{"formula": "NaPdAu", "sg": "Imma", "xc": "r²SCAN", "ρ_calc [g cm⁻³]": 9.52, "cohesive energy (E_coh) [eV/atom]": 3.21, "electronic density of states at the Fermi level N(EF) [per eV per atom]": 0.38}
{"formula": "WOs", "sg": "P-6m2", "xc": "GGA-PBE", "ρ_calc [g cm⁻³]": 20.42, "cohesive energy (E_coh) [eV/atom]": 8.30, "electronic density of states at the Fermi level N(EF) [per eV per atom]": 0.76}